formula	space group	system	theory	result
CoPt	Pm-3m	on the lattice of CoFe	PBEsol	nearest-neighbor distance averaged over all atoms 2.433 Å; avg. NN distance at the Pt site (8 neighbors) 2.433 Å
InAl<sub>3</sub>N<sub>4</sub>	P3m1, #156	-3.6% [0001] uniaxial strain	GW (G0W0@PBEsol)	computed E<sub>gap</sub> 2.92 eV
MoSe<sub>2</sub>	-	sheet	GFN1-xTB (tight binding)	average two-dimensional elastic modulus E<sub>2D</sub> 74.24 N/m
ZrPtSi	F-43m, #216	with the lattice vectors of TiPtSi	PET-OMat-S+D3(BJ) (machine-learned potential)	lowest zone-centre optic mode frequency (negative when imaginary) 271.5 cm-1